Cu4HgSe6Sn2Te2Zn (space group Cm, monoclinic) by WC (remark: doubtful: it includes the strain energy of another functional's geometry) -> energy of mixing from Cu2HgSnSe3Te and Cu2ZnSnSe3Te in the Cm structure 2.792 meV/atom